Calculated properties

compound  space group  theory  result
monoclinic NaBC2  C2  r2SCAN meta-GGA  magnetic moment per atom 0.0 μ_B/atom
Bi2PtO2Br4  Pnnm  HSE06 hybrid DFT  calculated band gap 2.2 eV
tetragonal Ti2RhH2  I4/mmm  rev-vdW-DF2  density 6.59 g/cc; formation energy with respect to competing phases 19 meV atom⁻¹; density of states at the Fermi energy 0.87 per eV per atom
OsSi2  C2/m  r2SCAN meta-GGA  bulk modulus K 219 GPa